DFT results

Q: What does PBEsol give for Ta3Co2Cu in P-3m1, trigonal?
A: The softest optical mode frequency at q = 0 (negative if unstable) is 80.80 cm^-1.

Q: What does r2SCAN+D3(BJ) give for GaSnSe3 in P-31m, trigonal (+1.5% equibiaxial strain in (0001), other strain components zero)?
A: The softest optical mode frequency at q = 0 (negative if unstable) is 40.74 cm^-1.

Q: What does PBEsol give for MgTi2Cu3 in P4/mmm, tetragonal?
A: The softest optical mode frequency at q = 0 (negative if unstable) is 100.7 cm^-1.

Task: estimate the r2SCAN result for Ba2InO3Br in P4/nmm (-2% biaxial strain in the (001) plane).
Answer: softest optical mode frequency at q = 0 (negative if unstable) 37.74 cm^-1, mean clamped-ion dielectric constant 3.936, n_avg (long-wavelength limit, mean over directions) 1.984 and double refraction (ne − no) -0.012

Task: estimate the PBEsol result for Ti2NiAl3 in R-3m, rhombohedral.
Answer: softest optical mode frequency at q = 0 (negative if unstable) 114.4 cm^-1

Task: estimate the PBEsol result for NbTi3CN3 in P3m1, trigonal.
Answer: softest optical mode frequency at q = 0 (negative if unstable) 92.76 cm^-1

Q: What does r2SCAN+D3(BJ) give for GeAsSe in Pnna, orthorhombic (+3% equibiaxial strain in (001), other strain components zero)?
A: The softest optical mode frequency at q = 0 (negative if unstable) is 22.60 cm^-1.

Task: estimate the MACE-MPA-0 (machine-learned potential) result for ZrZnAg in P4/nmm, tetragonal.
Answer: softest optical mode frequency at q = 0 (negative if unstable) 68.35 cm^-1

Task: estimate the PBEsol result for ZrSi2C3 in Imm2, orthorhombic (-1.5% [010] uniaxial strain).
Answer: softest optical mode frequency at q = 0 (negative if unstable) 163.4 cm^-1

Q: What does PBEsol give for Hf3ZrTi2Au3Cu3 in Cmm2, orthorhombic (+2.4% [001] uniaxial strain)?
A: The softest optical mode frequency at q = 0 (negative if unstable) is 54.20 cm^-1.

Q: What does optPBE-vdW give for BC8 Si ((110) in-plane biaxial strain of +1.5%) (remark: doubtful: differences from other cells or methods may come from unequal k-meshes, smearings or other settings)?
A: The softest optical mode frequency at q = 0 (negative if unstable) is 167.3 cm^-1.

Q: What does PBEsol give for ordered In0.75Al0.25P in R3m, rhombohedral?
A: The softest optical mode frequency at q = 0 (negative if unstable) is 44.58 cm^-1.

Task: estimate the PBEsol result for Ba2CaLaSb2 in P-4m2 (on the lattice of Ba2CaScSb2).
Answer: softest optical mode frequency at q = 0 (negative if unstable) 34.11 cm^-1

Q: What does PBEsol give for Cd2Sn2As2BiSb in C2, monoclinic (+2.4% [100] uniaxial strain)?
A: The softest optical mode frequency at q = 0 (negative if unstable) is 30.79 cm^-1.

Q: What does SevenNet-l3i5 (machine-learned potential) give for ordered RuTa0.5Nb0.5N2 in P3m1, trigonal (remark: doubtful: it relaxed to a cell whose proportions differ from the given one's by over 8%)?
A: The softest optical mode frequency at q = 0 (negative if unstable) is 32.21 cm^-1.

Q: What does PET-MAD-S 1.6 (machine-learned potential) give for ordered ZnS0.625Te0.375 in P3m1, trigonal?
A: The softest optical mode frequency at q = 0 (negative if unstable) is 26.47 cm^-1, the direction-averaged lattice contribution to the thermal conductivity at 300 K is 9.148 W/m-K, the κL (⊥ c, 300 K) is 10.52 W/m-K, the κL,c(300 K) is 6.406 W/m-K and the average κL at 300 K (isotopically pure) is 9.490 W/m-K.

Q: What does PBEsol give for YAlSn in P-6m2, hexagonal?
A: The softest optical mode frequency at q = 0 (negative if unstable) is -47.73 cm^-1.

Task: estimate the LDA result for NiAuBi2 in P-3m1 (remark: doubtful: differences from other cells or methods may come from unequal k-meshes, smearings or other settings).
Answer: softest optical mode frequency at q = 0 (negative if unstable) 82.00 cm^-1

Q: What does r2SCAN give for AgCu2GaO4 in I-42m?
A: The softest optical mode frequency at q = 0 (negative if unstable) is 76.09 cm^-1.

Q: What does PBEsol give for ordered Rb0.75K0.25I2 in Cm, monoclinic?
A: The softest optical mode frequency at q = 0 (negative if unstable) is 15.48 cm^-1.

Q: What does HISS give for SbAlF6 in R-3, rhombohedral (in the IrAlF6 lattice)?
A: The softest optical mode frequency at q = 0 (negative if unstable) is 111.2 cm^-1.

Q: What does GFN1-xTB (tight binding) give for In3P2As in Imm2?
A: The softest optical mode frequency at q = 0 (negative if unstable) is 39.71 cm^-1.

Task: estimate the HSE06 result for Sr2NbO4 in I4/mmm, tetragonal (in the Ba2NbO4 lattice).
Answer: softest optical mode frequency at q = 0 (negative if unstable) 47.33 cm^-1

Q: What does PBEsol give for Ta2Nb2C3 in R3m?
A: The softest optical mode frequency at q = 0 (negative if unstable) is 74.54 cm^-1, the phonon-limited basal-plane resistivity at 300 K is 62.57 μΩ·cm, the 300 K lattice-scattering resistivity along c is 85.47 μΩ·cm, the electron-phonon coupling strength λ is 0.502 and the electronic mean free path ℓ at 300 K is 4.338 nm.

Q: What does r2SCAN give for Na2Li2CaP2 in R-3m, rhombohedral (-0.8% [1-100] uniaxial strain)?
A: The softest optical mode frequency at q = 0 (negative if unstable) is 133.0 cm^-1, the mean clamped-ion dielectric constant is 6.514 and the n_avg (long-wavelength limit, mean over directions) is 2.552.

Task: estimate the N12 result for BaMnGa2Ge in P4/mmm, tetragonal.
Answer: softest optical mode frequency at q = 0 (negative if unstable) 102.3 cm^-1

Task: estimate the PBEsol result for In3SbSe2 in Immm (at 0.5 GPa).
Answer: softest optical mode frequency at q = 0 (negative if unstable) 42.48 cm^-1

Task: estimate the MACE-MPA-0 (machine-learned potential) result for Hf2SiC in P63/mmc, hexagonal.
Answer: softest optical mode frequency at q = 0 (negative if unstable) 63.15 cm^-1

Task: estimate the r2SCAN result for YGaV2O8 in I-4 (on the lattice of YScV2O8).
Answer: softest optical mode frequency at q = 0 (negative if unstable) -115.4 cm^-1, mean clamped-ion dielectric constant 5.416, n_avg (long-wavelength limit, mean over directions) 2.327 and double refraction (ne − no) -0.189

Q: What does PBEsol give for CdAs2 in I4122 (-0.75% uniaxial strain along [110])?
A: The softest optical mode frequency at q = 0 (negative if unstable) is 47.22 cm^-1.

Q: What does LC-ωPBE give for Cu2MnSiSe4 in I-42m?
A: The softest optical mode frequency at q = 0 (negative if unstable) is 60.12 cm^-1.

Q: What does HSE06 give for Hg2Mg2S3Se in Pmm2 (on the lattice of Cd2Mg2S3Se)?
A: The softest optical mode frequency at q = 0 (negative if unstable) is 27.30 cm^-1.